Calculated properties

1. La2PS(10-17) in R-3m, No. 166: r2SCAN meta-GGA surface formation energy 0.9 J m-2
2. MgBe2(PO4)2(20-1) in P2_1/c, No. 14: r2SCAN meta-GGA surface formation energy 0.6 J m-2
3. SrTa2O6 in I4/mmm, (001) surface: r2SCAN meta-GGA surface formation energy 1.2 J m-2
4. Gd16Si8O37(100) in P1, No. 1: r2SCAN meta-GGA surface formation energy 0.9 J m-2
5. Mn3Co4Al(211) in I4/mmm, No. 139: r2SCAN meta-GGA surface formation energy 2.4 J m-2
6. La3Ni2RhZn3(20-21) in P-62m, No. 189, NSP calculation: r2SCAN meta-GGA surface formation energy 1.0 J m-2
7. zircon-type LuVO4(310): r2SCAN+rVV10 surface formation energy 1.0 J m-2
8. Ir3PdSi2(100) in P-4m2, No. 115: r2SCAN meta-GGA surface formation energy 2.1 J m-2